N₂H₄* → NH₂NH* + H* on Ir(111) precovered with 7.8 F/nm², surface cell area 1.03 nm² by harmonic transition-state theory on r²SCAN+rVV10//rev-vdW-DF2 (remark: the same calculation in rev-vdW-DF2 missed its lab check on clean surfaces' barriers; the barrier may be too high, as the path starts above the reactants' lowest state) => log₁₀ of the forward rate constant kf (s⁻¹) at 200 °C -5.5, log₁₀ of the forward rate constant kf (s⁻¹) at 300 °C -2.2, log₁₀ of the forward rate constant kf (s⁻¹) at 400 °C 0.1
amorphous indium gallium zinc oxide with an atomic ratio of In:Ga:Zn = 1:3:2, Ga atom (bonded to 4 O; 2.31 Å from the defect) at interstitial H (charge -1; as a hydroxyl; nearest metals Ga at 2.3 Å, Zn at 2.5 Å, Zn at 3.0 Å, In at 3.2 Å and Zn at 3.4 Å) by r2SCAN (remark: not checked against measurements; a learned potential made the glass; metals trap two of the electrons, and in HSE06 such forms are almost never as stable as charge +1; without the cell's charged background, about 0.2 eV higher per unit of positive charge; with the core hole its sign may differ) => Ga 1s binding energy shift in the initial-state approximation, relative to the Ga mean in the pristine film 0.47 eV, initial-state ΔBE(Ga 1s) vs. the same atom without the defect 0.33 eV
amorphous In-Ga-Zn oxide (In:Ga:Zn = 2:3:1), Ga atom (bonded to 4 O at 1.81 to 1.87 Å) (the 3rd highest in coupling of 3 such), defect-free, quenched sample 7 by HSE06 on r²SCAN geometries (remark: such values missed their lab check; a learned potential made the glass; the sign means little, as η is near 1) => ⁷¹Ga C_Q -11.3 MHz
amorphous indium gallium zinc oxide with an atomic ratio of In:Ga:Zn = 1:3:6, In atom (bonded to 5 O; to 6 O without the defect; 2.43 Å from the defect) at an O vacancy (charge +2; the missing O was bonded to 3 In and 1 Zn; nearest metals Zn at 2.4 Å, In at 2.4 Å, In at 2.5 Å, In at 2.7 Å and In at 2.9 Å) by r2SCAN (remark: not checked against measurements; a learned potential made the glass; includes a lasting rearrangement of the glass; without the cell's charged background, about 0.2 eV higher per unit of positive charge; with the core hole its sign may differ) => In 1s binding energy shift in the initial-state approximation, relative to the In mean in the pristine film -0.32 eV, initial-state ΔBE(In 1s) vs. the same atom without the defect -0.05 eV